CsAmMo2O8 (Pccm)
functional: r2SCAN meta-GGA
conduction-band effective mass along a: 3.4 mₑ
electron effective mass along [001]: 20 mₑ

IrSbAs (P21/c)
functional: r2SCAN meta-GGA
stiffness coefficient c11: 275 GPa
stiffness coefficient c12: 77.7 GPa
stiffness coefficient c13: 79.7 GPa
stiffness coefficient c22: 339 GPa
stiffness coefficient c23: 68.6 GPa
stiffness coefficient c33: 286 GPa

CaCuSn3 (Cmmm)
functional: r2SCAN meta-GGA
magnitude of CQ(Cu): 10.1 MHz
max. NQR freq. (Cu): 5.14 MHz

ScNi7 (Fm-3m)
functional: r2SCAN meta-GGA
3d-projected electron count per Sc site in the occupied bands: 2.2
scandium 3d band centre (filled states only, Fermi level at zero): -3.10 eV
3d-projected electron count per Ni site in the occupied bands: 8.8
nickel 3d band centre (filled states only, Fermi level at zero): -2.16 eV

Na3Pu2VSe6 (C2/m)
functional: r2SCAN meta-GGA
Pu 6d PDOS at EF (states/eV/Pu atom): 0.036
Pu 5f PDOS at EF (states/eV/Pu atom): 0.58
V 3d PDOS at EF (states/eV/V atom): 0.48
Se 4p PDOS at EF (states/eV/Se atom): 0.053

Pb2NpTeO8 (P21/c)
functional: r2SCAN shifted to the HSE06 gap
refractive index extrapolated to infinite wavelength: 2.14
high-frequency dielectric constant ε∞: 4.58
n at 589 nm: 2.20
long-wavelength birefringence: 0.098
birefringence Δn at 589 nm: 0.089
constringence: 24

Na2TlSbSe4 (I-4m2)
functional: r2SCAN+rVV10
ΔHf: -0.7 eV per atom

Ag2NiCr3Se8 (R-3m)
functional: r2SCAN meta-GGA
volume magnetization μ0M: 0.33 T
spin polarization ratio at the Fermi level: 52 %

Mn6Ga2C (P4/mmm)
functional: r2SCAN meta-GGA
unscreened Drude plasma energy: 3.46 eV
lowest bare plasma energy over all polarisations: 3.30 eV
ħω of the lowest plasmon: 16.07 eV
total solar absorptance of an opaque surface: 48 %
daylight transmission at 10 nm thickness: 26 %
width of the hyperbolic frequency range: 0.00 eV

Rb2(H6TeO6)(SO4) (P2_1/c)
functional: r2SCAN meta-GGA
distance to the convex hull: 0.0 meV per atom
atomization energy per atom: 3.85 eV per atom
calculated density: 3.33 g/cm^3
formation energy per atom including spin-orbit coupling: -1.392 eV per atom

MnCoB (Pmma)
functional: r2SCAN meta-GGA
calculated band gap: 0.0 eV

Co2Ni3Pt3 (Immm)
functional: r2SCAN meta-GGA
bulk modulus K: 231 GPa

TiRhZn6 (P-6m2)
functional: r2SCAN meta-GGA
real part of the relative permittivity at 633 nm: 5.1
imaginary part of the dielectric function at 633 nm: 23

Ca2AgZn16 (R3m)
functional: r2SCAN meta-GGA
(ρλ)_max (worst transport axis): 17.5 ×10⁻¹⁶ Ω m²

BaPdSe2 (Cmcm)
functional: r2SCAN+rVV10
ΔHf: -1.4 eV per atom

RbLiMn2Br6 (C2/c)
functional: r2SCAN+U+rVV10
mean atoms-in-molecules (AIM) charge on Rb: 0.85 e
mean atoms-in-molecules (AIM) charge on Li: 0.90 e
mean atoms-in-molecules (AIM) charge on Mn: 1.33 e
mean atoms-in-molecules (AIM) charge on Br: -0.73 e

V2PtGa (P4/mmm)
functional: r2SCAN meta-GGA
(ρλ)_max (worst transport axis): 10.4 ×10⁻¹⁶ Ω m²

Na2PmDyTe4 (P2/m)
functional: r2SCAN+rVV10
mh* (∥ a): 0.39 mₑ
hole effective mass along b: 0.40 mₑ
effective mass of holes along c*: 2.1 mₑ

MnRh2Al3 (P4/mmm)
functional: r2SCAN meta-GGA
average interband contribution to Im(ε) in the 800–2500 nm range: 26

ordered Sr0.25Ca0.75 (C2/m)
functional: r2SCAN meta-GGA
remark: metallic, and in good metals electrons carry most of the heat
Pugh's ratio B/G: 2.19
speed of longitudinal sound waves: 3.70 km s⁻¹
shear wave velocity: 1.97 km s⁻¹
Debye velocity: 2.20 km s⁻¹
characteristic Debye temperature Θ: 183 K
minimum lattice thermal conductivity κ_min: 0.33 W/m·K

AuAsSe (P2_1/c)
functional: r2SCAN+rVV10
4p-projected electron count per Se site in the occupied bands: 4.4
mean energy of the filled selenium 4p states measured from the valence band edge: -3.31 eV

Cs2CaSnBr6 (Fm-3m)
functional: r2SCAN+rVV10
⟨V_Bader⟩(Cs): 43.0 Å3
⟨V_Bader⟩(Ca): 13.2 Å3
⟨V_Bader⟩(Sn): 21.8 Å3
⟨V_Bader⟩(Br): 42.4 Å3

LaV2Si2C (P4/mmm)
functional: r2SCAN meta-GGA
shortest V–C bond length: 2.05 Å
Si–Si nearest-neighbor distance: 2.50 Å
shortest La–C bond length: 2.79 Å

ordered InSb0.5P0.5 (Cm)
functional: r2SCAN+rVV10
distance to the convex hull: 33 meV per atom
atomization energy per atom: 3.15 eV per atom
calculated density: 5.34 g/cm^3
formation energy per atom including spin-orbit coupling: -0.245 eV per atom